[LAK on r2SCAN geometries] low-density a-InGaZnO4 (ρ = 4.75 g/cm³), O atom (bonded to 3 In at 2.08 to 2.12 Å), defect-free, melt-quenched sample 6 (remark: such values missed their lab check; a learned potential made the glass): ¹⁷O quadrupolar coupling constant C_Q = 3.15 MHz